{"compound": "slab model of the monoclinic HfO2 (110) surface (P21/c, free-standing, 8 cation layers)", "system": "with 3 H2O taken up on each face per 38 Å² cell", "method": "r2SCAN+rVV10", "remark": "not checked against measurements; sensitive to the arrangement of H; the k-mesh can miss a band edge", "electron affinity (from the bulk band edge, mean of both faces) [eV]": 1.57}
{"compound": "methylated amorphous SiO2 (a model of SiOCH), with 2.8 Si-CH3 and 1.4 OH per nm²", "system": "bis(ethylcyclopentadienyl)ruthenium adsorbed on a full inhibitor layer of bis(dimethylamino)dimethylsilane (bound by SiMe2(NMe2)2 + H* → SiC4H12N* + C2H7N; 0.7 per nm²), 1.45 nm² cell", "method": "HSE06-D3(BJ)//r2SCAN+rVV10", "remark": "not checked against measurements; one patch of a glass that a learned potential made; the slab may have a lower form", "molecular adsorption energy (negative if bound) [eV]": -0.87}
{"compound": "SiPh(OMe)3 adsorbed on Si0.5Ge0.5(100)-(2×1), with one H on each dimer atom", "system": "coverage 0.41 per nm², intact", "method": "ωB97M-V//r2SCAN+rVV10", "remark": "not checked against measurements; one random arrangement of the alloy", "adsorption energy (negative if bound) [eV]": -0.66}
{"compound": "intermediate complex in the gas-phase conversion of RhCl(CO)2 and SiHCl3 into Rh(SiCl3)(CO)2 and HCl", "system": "singlet, whose only reacting bonds are the old Rh-Cl and the new Rh-Si, off the path", "method": "PBE0-D3(BJ)//ωB97X-D3(BJ)", "remark": "not checked against measurements", "enthalpy at 298 K relative to the separated reactants [kJ/mol]": -73.9}
{"compound": "the reaction cyclo[CH2CH2CH2CH2CHCH]* → cyclo[CH2CH2CH2CHCHCH]* + H* on Ir(111)", "method": "harmonic transition-state theory on RPBE//rev-vdW-DF2", "remark": "the reactant is unbound in this method, so this means little", "log10 of the forward rate constant in s⁻¹ (200 °C)": 8.6, "log10 of the forward rate constant in s⁻¹ (300 °C)": 9.4, "log10 of the forward rate constant in s⁻¹ (400 °C)": 10.0}
{"compound": "amorphous Ga-Zn mixed oxide with a molar Ga-to-Zn ratio of 1:1", "system": "Zn atom (bonded to 4 O; 3.76 Å from the defect) at an O vacancy holding two H (charge +2; as one H on metal and a hydroxyl; the missing O was bonded to 2 Ga and 2 Zn; nearest metals Ga at 1.8 Å, Zn at 2.6 Å, Zn at 2.9 Å, Ga at 3.0 Å and Zn at 3.1 Å)", "method": "DFT-r2SCAN", "remark": "not checked against measurements; a learned potential made the glass; without the cell's charged background, about 0.2 eV higher per unit of positive charge; with the core hole its sign may differ", "initial-state Zn 1s binding-energy shift (relative to its element's mean in the defect-free film) [eV]": -0.12, "initial-state Zn 1s binding-energy shift (relative to the same atom without the defect) [eV]": 0.01}
{"compound": "β-trisilicon tetranitride", "system": "substitutional Bi on the Si site (BiSi)", "method": "G0W0 from r2SCAN + r2SCAN relaxation energies", "remark": "spin-orbit coupling matters here, and is left out; an unsure finite-size correction; the host's gap may be too narrow; not converged with the cell's size; not checked against measurements", "transition level above valence band (-2/-3) [eV]": 5.51}
{"compound": "t-zirconium oxide", "system": "substitutional Cd on the Zr site (CdZr), with the pure elements as reservoirs", "method": "rev-vdW-DF2 with HSE06 band edges", "remark": "not checked against measurements", "formation energy with Fermi level in mid gap [eV]": 7.56, "most stable charge with Fermi level in mid gap [e]": -2}
{"compound": "gaseous C2F2", "system": "name: difluoroacetylene", "method": "PBE0-D3(BJ)//ωB97X-D3(BJ)", "remark": "this method's mean absolute error is over its lab check's limit", "adiabatic electron affinity [eV]": 0.61}
{"compound": "rutile TiO2 with 1 Al for Ti and 1 interstitial Li in 16 formula units", "system": "lowest arrangement found, stress-free, space group Cm, the ideal rutile cell's axes a ≤ b", "method": "PBEsol on r2SCAN+rVV10 geometries", "remark": "not checked against measurements; the rutile cell can't hold a distortion that may lower it", "mean Born effective charge of Ti along a [e]": 5.67, "mean Born effective charge of Ti along b [e]": 5.76, "mean Born effective charge of Ti along c [e]": 7.19, "mean Born effective charge of Al along a [e]": 4.06, "mean Born effective charge of Al along b [e]": 3.87, "mean Born effective charge of Al along c [e]": 3.78}
{"compound": "CoSi", "space_group": "P213", "system": "Ni on Co's site", "method": "RPBE + defect scattering theory", "remark": "not checked against measurements; only the initial slope, as a whole at.% may add far less; may not be converged with the cell's size", "residual resistivity in the dilute limit [μΩ cm per at.%]": 56.5}
{"compound": "first transition state in the aqueous oxidation of the Ga-P bond of Ga(OH)2(H2O)-PH2 (a cluster model of GaP) by H2O2", "system": "3 further explicit waters, etchant at 1 mol/L, multistep oxidation; at this point: P-O forms, O-O breaks and 2 H transfers", "method": "ωB97M-V/SMD//B3LYP-D4", "remark": "probably too high, as this functional overestimates saddles with a long O-O bond", "Ga-P Wiberg bond order (bond to the leaving group)": 0.85, "intrinsic atomic orbital charge on the central Ga [e]": 1.14, "intrinsic atomic orbital charge on the leaving P [e]": -0.05}
{"compound": "4H-SiC", "space_group": "P63mc", "system": "Ag on C's site, 4H polytype, hexagonal (h) C site, charge +3, no free-carrier scattering, 1e20 defects/cm³, averaged over directions", "method": "HSE06 (partly with r2SCAN force constants) + T-matrix and Boltzmann transport", "remark": "the same calculation in r2SCAN missed its lab check on dopants that give free carriers; the defect's scattering is probably a little low; from a small supercell, whose images affect the defect strongly", "reduction of the lattice thermal conductivity at 300 K [%]": 68, "added thermal resistivity at 300 K [m K/kW]": 4.5}
{"compound": "O vacancy near the interface of amorphous SiO2 on one-layer MoS2", "system": "2.5 Å into the amorphous SiO2 from interface 1, total charge +1, reaction: Si-H-Si → Si-Si + H on a nearby anion", "method": "HSE06+D3(BJ)", "remark": "one path at one site in one model; the products have a lower arrangement; not checked against measurements", "reverse barrier [eV]": 2.16, "reaction energy (final less initial state) [eV]": 0.64}
{"compound": "tetragonal ditantalum silicide", "space_group": "I4/mcm", "system": "Si antisite on the Ta site (SiTa)", "method": "LAK + defect scattering theory", "remark": "not checked against measurements; spin-orbit coupling would change it", "residual resistivity in the dilute limit (averaged over directions) [μΩ cm per at.%]": 29.3}
{"compound": "reaction Ti(CH3)* → Ti* + CH3* on Si-terminated TiSi(210) (axes b < c < a)", "method": "rev-vdW-DF2", "remark": "this method missed its lab check", "activation barrier from the adsorbed reactant [eV]": 1.09}
{"compound": "the reaction TiCpNCl2* → TiNCl2* + (Cp)* on N/Ti-terminated TiN(100)", "method": "rev-vdW-DF2", "remark": "this method missed its lab check", "activation barrier from the adsorbed reactant [eV]": 1.80}
{"compound": "gaseous La(iPrCp)2⁻", "system": "singlet, anion of: bis(isopropylcyclopentadienyl)lanthanum", "method": "ωB97X-D3(BJ)", "remark": "a ground state's spin is unsure", "Hirshfeld charge on the La atom [e]": -0.06, "Hirshfeld charge on each isopropylcyclopentadienyl ligand [e]": -0.47}
{"compound": "tetragonal lanthanum carbide", "system": "r2SCAN structure", "method": "r2SCAN with spin–orbit coupling + Boltzmann transport with a constant mean free path", "remark": "not checked against measurements", "transverse orbital magnetoresistance Δρ/ρ (averaged over three axes, with field times mean free path at 100 T nm) [%]": 0.88, "transverse orbital magnetoresistance Δρ/ρ (averaged over three axes, with field times mean free path at 1000 T nm) [%]": 15, "longitudinal orbital magnetoresistance Δρ/ρ (averaged over three axes, with field times mean free path at 100 T nm) [%]": 0.15, "longitudinal orbital magnetoresistance Δρ/ρ (averaged over three axes, with field times mean free path at 1000 T nm) [%]": 3.3}
{"compound": "the gas-phase dissociative ionization e⁻ + ScCp3 → ScCp2 + Cp⁺ + 2 e⁻", "method": "PBE0-D3(BJ)//ωB97X-D3(BJ)", "remark": "not checked against measurements", "thermochemical threshold energy at 0 K [eV]": 11.15}
{"compound": "clean Ag(111)", "system": "etch step XeF2(g) → F (on 3 Ag) + XeF (on 2 Ag) (XeF2 breaking its Xe-F bond), 1.15 nm² cell", "method": "r2SCAN+rVV10", "remark": "not checked against measurements", "reaction energy (from the separated reactants to the product) [eV]": -1.93}
{"compound": "ruthenium adatom on gold (111)", "method": "transition-state theory on r2SCAN+rVV10", "remark": "this method missed its lab check on barriers", "rate per path of hopping in the easiest direction (25 °C) [s⁻¹]": 8.6e+10}
{"compound": "amorphous Ga-Zn mixed oxide with a molar Ga-to-Zn ratio of 1:2", "system": "Zn atom (neighbours O at 1.92, 1.95, 2.04 and 2.10 Å; nearest metal Zn at 2.86 Å; 4.84 Å from the defect) at an O vacancy (charge +1; the missing O was bonded to 1 Ga and 2 Zn; nearest metals Zn at 1.6 Å, Ga at 1.8 Å, Zn at 2.4 Å, Ga at 3.2 Å and Zn at 3.4 Å)", "method": "LAK on r2SCAN geometries", "remark": "not checked against measurements; a learned potential made the glass; the isotropic part lacks core polarization; this form is never the stable one in HSE06", "isotropic ⁶⁷Zn hyperfine coupling [MHz]": 4.3, "principal ⁶⁷Zn hyperfine value (smallest in size) [MHz]": 3.3, "principal ⁶⁷Zn hyperfine value (middle in size) [MHz]": 3.9, "principal ⁶⁷Zn hyperfine value (largest in size) [MHz]": 5.9}
{"compound": "gaseous SiF3(hfac)⁻", "system": "doublet, anion of: trifluoro(hexafluoroacetylacetonato)silane", "method": "ωB97X-D3(BJ)", "smallest F-Si-O angle [degrees]": 86, "largest F-Si-O angle [degrees]": 177, "O-Si-O angle [degrees]": 93}
{"compound": "Sc-doped wurtzite GaN with Sc on 16.7% of cation sites", "system": "(0001) film at -2% biaxial strain, one quasi-random Ga40Sc8N48 cell", "method": "DFT-PBEsol", "remark": "not checked against measurements", "lattice constant a [Å]": 3.173, "lattice constant c [Å]": 5.280}
{"compound": "gaseous BiF3", "method": "PBE0-D3(BJ)", "dipole moment [D]": 5.01, "HOMO energy [eV]": -10.14, "computed HOMO-LUMO gap [eV]": 8.35, "zero-point energy [kJ/mol]": 13.8, "standard entropy at 298 K [J/(mol K)]": 315, "harmonic wavenumber of the strongest infrared band [cm-1]": 581}
{"compound": "Zr2TlC", "space_group": "P63/mmc", "system": "r2SCAN structure", "method": "r2SCAN with spin–orbit coupling + Boltzmann transport with a constant relaxation time", "remark": "the same calculation in r2SCAN missed its lab check on Hall coefficients for a constant mean free path; so anisotropic that a polycrystal's value can lie far from the mean", "ordinary weak-field Hall coefficient at 295 K (negative if electron-like) (field along a) [×10⁻¹⁰ m³/C]": 10.2, "ordinary weak-field Hall coefficient at 295 K (negative if electron-like) (field along c) [×10⁻¹⁰ m³/C]": 2.60, "ordinary weak-field Hall coefficient at 295 K (negative if electron-like) (averaged over directions) [×10⁻¹⁰ m³/C]": 7.67}
{"compound": "interstitial H atom near the interface of Al0.25Ga0.75N strained in-plane to GaN(0001)", "system": "2.7 Å into the GaN from interface 1, the Ga face, (0001), of GaN against Al0.25Ga0.75N, bonded to 1 Ga + 1 N at charge +1, bonded to 3 Ga at charge -1", "method": "HISS", "remark": "one site in one model; a metastable level in HSE06; the same calculation in HSE06 missed its lab check", "transition level above valence band of GaN (0/-1) [eV]": 2.42}
{"compound": "amorphous Ga-Zn mixed oxide with a molar Ga-to-Zn ratio of 1:5", "system": "Zn atom (neighbours O at 1.92, 1.97, 2.00 and 2.00 Å; nearest metal Ga at 3.08 Å; 4.64 Å from the defect) at an O vacancy (charge +1; the missing O was bonded to 1 Ga and 2 Zn; nearest metals Ga at 1.8 Å, Zn at 1.9 Å, Zn at 2.6 Å, Zn at 2.8 Å and Zn at 2.9 Å)", "method": "HSE06 on r2SCAN geometries", "remark": "not checked against measurements; a learned potential made the glass; the isotropic part lacks core polarization; this form is never the stable one in HSE06", "isotropic ⁶⁷Zn hyperfine coupling [MHz]": 12.4, "principal ⁶⁷Zn hyperfine value (smallest in size) [MHz]": 11.6, "principal ⁶⁷Zn hyperfine value (middle in size) [MHz]": 11.8, "principal ⁶⁷Zn hyperfine value (largest in size) [MHz]": 13.7}
{"compound": "amorphous In2O3", "system": "In atom (bonded to 5 O at 2.05 to 2.34 Å), defect-free, quenched sample 2", "method": "LAK on r2SCAN geometries", "remark": "such values missed their lab check, which had only other elements; a learned potential made the glass", "quadrupole coupling C_Q of ¹¹⁵In [MHz]": -277}
{"compound": "interstitial H in amorphous In-Zn oxide (In:Zn = 2:1)", "system": "charge -1, as a hydroxyl whose O is bonded to Zn at 1.96 Å, In at 2.12 Å, with the next O 1.58 Å from H", "method": "DFT-r2SCAN", "remark": "a learned potential made the glass; this method's wavenumbers just missed their lab check", "harmonic O-H stretch wavenumber [cm-1]": 3136, "O-H bond length [Å]": 0.990, "Bader charge of H [e]": 0.60}
{"compound": "pristine (010) facet of Pnma NiSi (smallest lattice constant b)", "system": "surface Ni atom (bonded to 3 Si, and to O of the adsorbate; level with the adsorbate-free surface's top heavy atom; one of 2 alike) beside reacted O3 (split into O (on Si) and 2 × O (on Ni and Si)), coverage 0.89 per nm²", "method": "PBEsol ΔSCF on r2SCAN+rVV10 geometries", "remark": "its lab check passed, but had no case like this; the thin slab distorts; the surface is metastable, as it has a lower form; its calibration, in a metal, may not carry over; other products may be lower", "core-level Ni 2p3/2 binding energy (from the Fermi level, calibrated to one measured line) [eV]": 852.53}